First-principles data

formula & space group & method & result \\
\hline
BiSb₃STe₅ & Cm, monoclinic & PBE+D3(BJ) & mean Te–neighbor distance (2 nearest neighbors) 2.978 angstrom \\
Bi2Sb2S3TeSe2 & Cm & PBE+D3(BJ) & mean Te–neighbor distance (2 nearest neighbors) 2.995 angstrom; mean Se–neighbor distance (2 nearest neighbors) 2.716 angstrom \\